Q: What does r2SCAN+D3(BJ) give for the (110) surface of PdAgZn$_2$ (space group Fm$\bar{3}$m) (6.5 Å thick)?
A: The surface energy is 1.49 J/m2.

Task: estimate the HSE06 hybrid DFT result for the (110) surface of RbLiO (space group Pnma) (9.2 Å thick) (remark: doubtful: it includes the strain energy of another functional's geometry).
Answer: surface energy 0.54 J/m2

Task: estimate the DFT (PBEsol) result for the (010) surface of CuGe$_2$P$_3$ (space group Imm2) (11.3 Å thick).
Answer: surface energy 0.91 J/m2

Q: What does DFT-LDA give for the (10$\bar{1}$0) surface of Zr$_3$RuRh$_2$ (space group P$\bar{3}$m1) (8.0 Å thick) (remark: doubtful: it includes the strain energy of another functional's geometry)?
A: The surface energy is 2.04 J/m2.